DFT results

At the r2SCAN level, the (10-10) surface plane of trigonal BiGaTeO6 (P312) (terminated by Ga over 2 O and, on the other side, terminated by BiO2 over Te) shows a surface energy γ̄ (mean of top and bottom surfaces) of 0.92 J m⁻² and a directionally averaged mean tensile surface stress f of 0.4 N/m.

At the r2SCAN with HSE06 band edges level, the Ga self-interstitial in CuPt-type InGaP2 (optimal growth conditions for forming the defect) (remark: further charges may be stable) shows a defect formation energy with EF halfway between the VBM and CBM of 2.98 eV.

According to DD-RSH-CAM, Se on the Mo site in 2H-MoSeS has a (+/0) level relative to the valence band maximum of 0.01 eV, a (+/0) level's depth below the conduction band minimum of 1.33 eV, a (0/−) level relative to the valence band maximum of 0.71 eV and a (0/−) level's depth below the conduction band minimum of 0.62 eV.

According to r2SCAN with HSE06 band edges, Br substituting for S in tetragonal SrS3 (strontium sulfide) (P-42_1m) (Wyck. 4e, frac. coords [0.18, 0.68, 0.47]) has an emission FWHM at 300 K for hole capture in charge state -1 of 0.42 eV.

According to HSE06, the (110) surface plane of weberite-type La3TaO7 (terminated by a half-occupied layer of O over 3 O, from the bulk band edges) has an E_vac − E_CBM of 2.0 eV.

At the r2SCAN+rVV10 level, the (001) surface plane of monoclinic C6H7BrN2O3Pb (P2_1/c) (terminated by H over 2 H (out of H2N), N (out of H2N), C and C) shows an outward relaxation of surface H atoms relative to the slab center of -0.28 Å.

At the r2SCAN level, the (101) surface plane of tetragonal Nb3Si (niobium silicide) (I-4) (terminated by Nb over Nb and Nb and, on the other side, terminated by Si over Nb and 2 Nb) shows a surface energy γ̄ (mean of top and bottom surfaces) of 2.47 J m⁻² and a directionally averaged mean tensile surface stress f of 2.5 N/m.

According to DD-RSH-CAM, Te vacancy in AgGaTeS (I212121) (remark: further charges may be stable) has a (2+/0) level relative to the valence band maximum of 0.57 eV, a (2+/0) level's depth below the conduction band minimum of 1.31 eV, a (0/2−) level relative to the valence band maximum of 1.31 eV and a (0/2−) level's depth below the conduction band minimum of 0.57 eV.

At the r2SCAN+rVV10 level, orthorhombic TaNiS5 (tantalum nickel sulfide) (Cmcm) shows an energy per unit area required to peel a layer from the bulk of 20.2 meV Å⁻², a layer exfoliation energy (ΔE_exf) of 62 meV/atom, a Fermi-level DOS of the isolated layer of 0.16 per eV per atom, a monolayer work function of 6.20 eV and a layer thickness d (between outermost atomic centres) of 3.67 Å.

According to HSE06, a Hf vacancy in distorted perovskite SrHfS3 has a (4+/2+) level relative to the valence band maximum of 0.56 eV, a (4+/2+) level's depth below the conduction band minimum of 1.77 eV, a (2+/0) level relative to the valence band maximum of 0.85 eV, a (2+/0) level's depth below the conduction band minimum of 1.48 eV, a (0/4−) level relative to the valence band maximum of 1.36 eV and a (0/4−) level's depth below the conduction band minimum of 0.96 eV.

At the HSE06 level, the (10-13) surface plane of trigonal PtP2O6F2 (P-3) (terminated by F over a half-occupied layer of O, P (out of PtP2), a half-occupied layer of O, F, O, a half-occupied layer of O, PtP (out of PtP2), a half-occupied layer of O, F, O, O and 2 O, from the bulk band edges) shows an ionisation energy of 8.9 eV.

At the r2SCAN level, a randomly mixed alloy of Zr5Pt0.75Ir2.25 (P6_3/mcm) shows an enthalpy of formation of -0.8 eV/atom.